Crystal & Symmetry & Method & Density of electronic states g(E) within roughly 0.2 eV on either side of the Fermi level [states/eV per atom] & avg. Fermi velocity v$_F$ [10⁵ m/s] & Spin polarization ratio near the Fermi energy [%] & Maximum local spin moment [μB] \\
\hline
MnAg$_2$Si & Fm-3m & DFT (PBEsol) & 0.337 & 6.644 & -28.09 & 3.787 \\